Calculated properties

Crystal & Case & Theory & e²Qq/h (¹⁴N) [MHz] & Spin density integrated over the atom's Voronoi cell [electrons] \\
\hline
aluminum nitride & pair made of Ca substituting for Al and Ga substituting for Al, charge 0, spin 1/2, about C1 symmetry, nucleus: N with 3 Al at 1.88 to 1.90 Å and 1 Ga at 1.91 Å, 2.85 Å from the atom with the most spin & r2SCAN on HSE06 geometries & 1.32 & 0.069 \\
gallium nitride & pair made of F substituting for N and Li substituting for Ga, charge +1, spin 1/2, about Cs symmetry, nucleus: N with 4 Ga at 1.94 to 1.95 Å, 3.0 Å from the atom with the most spin & r2SCAN on HSE06 geometries & 0.43 & 0.055 \\